- C_O substitutional defect near the amorphous SiO2–amorphous InGaZnO4 interface, model 2, d_int = 1.7 Å (in a-SiO2, from interface #1): DFT-r2SCAN (remark: one site in one model; a metastable level in HSE06; includes a wider rearrangement of the stack; an unsure charge correction; the same calculation in HSE06 missed its lab check) +4/+3 trap level above the valence band edge of amorphous InGaZnO4 1.17 eV, +3/+2 trap level above the valence band edge of amorphous InGaZnO4 1.07 eV